Computed values

## Ti6RhPd [Pm-3]
DFT (r2SCAN) results
bulk modulus K: 152 GPa

## NaLiRaSnS4 [I-4]
HSE06+BSE results
E_B of the lowest-lying direct exciton: 0.567 eV
R at 589 nm: 16.40 %
index of refraction n for 589 nm light: 2.361